r2SCAN meta-GGA gives SrMg2In3Pd2 (Cm) an average nearest-neighbor distance around Mg (CN = 2) of 2.653 Å and an average nearest-neighbor distance around In (CN = 2) of 2.780 Å.